Simulation summary

| Crystal | Space group | System | Functional | Plasma energy in r2SCAN, with any correction for spin-orbit coupling [eV] |
|---|---|---|---|---|
| GeSbTe3 | R3m, no. 160 | - | the bands' velocities (r2SCAN, with PBEsol's spin-orbit correction) | 3.49 |
| Th2Bi3Te | P4mm, no. 99 | spin-orbit: if heavy | the bands' velocities (r2SCAN, with PBEsol's spin-orbit correction) | 4.03 |
| ScGeSb | P4/nmm | spin-orbit: if heavy | the bands' velocities (r2SCAN, with PBEsol's spin-orbit correction) | 5.28 |
| Li2Ir | P6/mmm, no. 191 | spin-orbit: if heavy | the bands' velocities (r2SCAN, with PBEsol's spin-orbit correction) | 6.57 |